Calculated properties

MgCaSr$_{10}$Ba$_{12}$ (C2/m, #12)
functional: PET-OMat-S (machine-learned potential)
remark: doubtful: the cell and its end members may not have kept one structure
energy relative to the composition-weighted average of Ba$_{6}$Sr$_{5}$Ca and Ba$_{6}$Sr$_{5}$Mg in their Immm forms: 0.287 meV atom⁻¹